DFT results

tetragonal perovskite BTO, point defect Be<sub>Ti</sub>, μ<sub>i</sub> = μ<sub>i</sub>(pure element) for every species / DFT-HSE06 (remark: the perfect host is probably unstable at 0 K; a hybrid suits this metal reservoir poorly; not checked against measurements) / formation energy with Fermi level in mid gap: 5.18 eV / most stable charge with Fermi level in mid gap: -2 e / formation energy with Fermi level at valence band top (charge -2): 8.52 eV
tantalum diboride (P6/mmm), vacancy-mediated Ag diffusion, replacing tantalum, with a tantalum-site vacancy as its partner / DFT-r2SCAN (remark: this method missed its lab check; the ideal crystal is unstable in this method; an upper bound) / activation energy of diffusion at a fixed vacancy concentration: 5.55 eV
4H-SiC (P63mc), C on Si's site next to Si on C's site, 4H polytype, charge +1, spin 1/2, on the hexagonal site of C and the quasi-cubic site of Si, about Cs symmetry, nucleus: Si with 4 C at 1.88 to 1.90 Å, 4.84 Å from the atom with the most spin, mean of 2 alike / r²SCAN on HSE06 geometries (remark: rough, as it's sensitive to the k-mesh; the isotropic part lacks core polarization) / isotropic ²⁹Si hyperfine coupling a: 4.53 MHz / axial ²⁹Si hyperfine coupling b (A∥ = a + 2b): -4.11 MHz
Cl loss from adsorbed NiCl<sub>2</sub> to give NiCl* and Cl* on the Al/Ni termination of NiAl(110) after preadsorption of 7.5 CH<sub>3</sub>/nm², 0.94 nm² of surface per periodic cell / RPBE//rev-vdW-DF2 (remark: the layer rearranges into a lower form than its reference; an adsorbed state may be short-lived; the layer has a lower arrangement that the search missed; the saddle has no imaginary mode on a rigid slab; the layer rearranges into a higher form than its reference, and a lower one may exist; the barrier may be too low, as DFT didn't follow the whole path) / reverse activation barrier from the separately adsorbed products: 1.54 eV